Simulation summary

compound	symmetry	method	result
orthorhombic CrVW2O8	Cmmm, no. 65	r2SCAN+U	hole mass (along a) 0.72 m_e; hole mass (along b) 2.8 m_e; hole mass (along c) 3.2 m_e
LaBi3S6	P21/m	r2SCAN+rVV10	hole mass (at 2° from c) 0.65 m_e; hole mass (along b) 1.4 m_e; hole mass (at 2° from the normal to the bc plane) 16 m_e